- InGaZnO$_{4}$ (amorphous), Zn atom (bonded to 6 O; 2.59 Å from the defect) at interstitial H (charge +1; as a hydroxyl; nearest metals Ga at 2.6 Å, In at 2.6 Å, Zn at 2.6 Å, Zn at 2.9 Å and Ga at 3.2 Å): r2SCAN meta-GGA (remark: such values missed their lab check; a learned potential made the glass; includes a lasting rearrangement of the glass) QCC C_Q for Zn-67 -14.3 MHz, η (EFG) 0.40
- an adlayer of SiH3 on Si-terminated tetragonal MoSi2(112), 1.24 nm² cell: optB88-vdW//rev-vdW-DF2 (remark: not checked against measurements; the surface itself rearranges) integral formation energy per adsorbate at 8.1 nm⁻², SiH$_{4}$(g)/H$_{2}$(g) references -0.30 eV
- amorphous SiO2 with 4.1 OH per nm², band of the symmetric Si-C stretch of CH3 bonded to Si (mixed with the motion of the slab's own bonds; one mode per cell) at the reacting site before the step O-H* + O-SiMe2(NMe2)* → (O)2SiMe2* + HNMe2 (earlier: SiMe2(NMe2)2 binds at O-H and loses NMe2 as HNMe2), 1.5 nm² cell: r2SCAN+rVV10 (remark: not checked against measurements; one small patch, and a learned potential made the glass; less sure, as it couples to atoms that were held) absolute IR intensity A per cell (E-field perpendicular to the surface) 5.7 km/mol
- clean Si(001)-2×1 at an in-plane strain of −3.0%, neutral Sn atom on Si's site, 2.22 nm² surface cell: rev-vdW-DF2//r2SCAN+rVV10 (remark: r2SCAN+rVV10 missed its lab check) E$_{seg}$(9→6), negative = favourable -0.03 eV
- freestanding HfO$_{2}$ membrane with (001) faces and 6 cation layers, derived from the polar oIII polymorph (Pca2_1), polar axis ∥ c, HF coverage of 2 per 26 Å² cell on each face, face signs from as-cut P: HSE06 on r2SCAN+rVV10 geometries (remark: not checked against measurements; the film left that phase as it relaxed, and what it became depends on the search; sensitive to the arrangement of H; the k-mesh can miss a band edge) ionization energy at the positive polar face 7.51 eV, ionisation energy at the polarisation's negative face 7.16 eV, electron affinity of the positive polar surface 1.67 eV, electron affinity E$_{vac}$ − E$_{C}$ on the side with negative bound polarization charge 1.31 eV, computed band gap E$_{g}$ (counting any surface states) 5.84 eV
- α-Al$_{2}$O$_{3}$, V$_\text{Al}$–Si$_\text{Al}$, ground-state configuration along the migration path: DFT (PBEsol) (remark: not checked against measurements) minimum principal component of the elastic dipole tensor, charge state -2, Fermi level at the valence band maximum (positive for expansion) -0.5 eV, intermediate principal double-force moment of the defect (elastic dipole, positive = expansive), charge -2, Fermi level at the top of the valence band 5.1 eV, largest eigenvalue of the defect force-dipole tensor at charge -2, with the Fermi level at the valence band edge (positive when the defect expands the lattice) 6.4 eV
- dissociation of adsorbed cyclo[C(CHC)CHCHCHCH] into cyclo[C(CHC)CCHCHCH]* and H* on Ru(0001): r2SCAN+rVV10//rev-vdW-DF2 (remark: not checked against measurements) reaction energy relative to isolated adsorbed species, without coadsorbate interactions 0.58 eV
- Si(110) with a full monolayer of H in on-top sites, band of the bend of SiH bonded to three Si (4 modes per cell) at the reacting site after the step Si-H* + SiMe3(NMe2) → Si-SiMe3* + HNMe2, cell area 1.3 nm²: rev-vdW-DF2 (remark: the product may have lower forms) intensity-weighted mean harmonic frequency 605 cm-1
- non-crystalline In–Ga–Zn oxide with [In]:[Ga]:[Zn] = 1:1:2, O atom (of a hydroxyl; neighbours Zn at 2.13 Å (which has 4 O), In at 2.17 Å (5 O), In at 2.39 Å (5 O); H at 1.018 Å; 1.02 Å from the defect) at interstitial H (charge +1; as a hydroxyl; nearest metals In at 2.5 Å, Zn at 2.5 Å, In at 2.7 Å, In at 2.7 Å and Zn at 2.7 Å): HSE06 ΔSCF on r2SCAN geometries (remark: a learned potential made the glass; without the cell's charged background, about 0.2 eV higher per unit of positive charge) O 1s XPS binding energy shift vs. the mean over O atoms in the defect-free film 1.42 eV
- β-Si$_{3}$N$_{4}$(0001) with surface group densities of 6.0 nm⁻² (OH) and 6.0 nm⁻² (NH), Mo(CO)6 adsorbed, 1.50 nm² supercell: ωB97M-V//r2SCAN+rVV10 (remark: not checked against measurements; the slab has a lower form) molecular adsorption energy, E(surface + molecule) − E(surface) − E(molecule) -0.69 eV
- MoCl$_{2}$* on Mo(111): rev-vdW-DF2 (remark: some starts fell apart, so it may be short-lived) adsorbate net charge from Bader charge analysis -0.78 e, work function shift on adsorption at 1 adsorbate per 1.2 nm² 0.42 eV, highest-frequency harmonic mode of the adsorbate 288 cm-1
- gas-phase dissociative ionization e⁻ + MgH(NMe2) → Mg(NMe2)⁺ + H + 2 e⁻: CCSD(T)//ωB97X-D3(BJ) (remark: not checked against measurements; a ground state's spin is unsure) thermochemical reaction threshold ΔE(0 K) 9.96 eV